{"formula": "hafnium niobium molybdenum carbide Hf4NbMoC6", "sg": "Amm2", "xc": "HISS+SOC", "calculated E_g [eV]": 0.00}
{"formula": "IrCo8 intermetallic", "sg": "I4/mmm", "case": "(001) slab, 7.0 Å film", "xc": "r2SCAN", "calculated E_g [eV]": 0.00}
{"formula": "AgCu2AsSe3S", "sg": "Cm", "xc": "OFR2", "calculated E_g [eV]": 0.00}
{"formula": "LiCuAlGaSe4", "sg": "I-4", "xc": "PBEsol+D3", "calculated E_g [eV]": 1.01}
{"formula": "Rb2AgRhCl6", "case": "(10-10) film, about 12 Å thick (on the ordered crystal's own axes), with K for the outermost Rb", "xc": "HISS", "calculated E_g [eV]": 3.67}
{"formula": "LaY5Al4 intermetallic", "sg": "P4/mmm", "case": "(110) slab, 10.0 Å film", "xc": "HSE12", "calculated E_g [eV]": 0.00}
{"formula": "NiHfAs2", "case": "(100) film, about 10 Å thick (on the ordered crystal's own axes), with Bi for the outermost As", "xc": "HSE06", "calculated E_g [eV]": 0.00}
{"formula": "cesium rubidium sodium sulfide CsRbNa2S2", "sg": "P4mm", "xc": "LC-ωPBE", "calculated E_g [eV]": 8.27}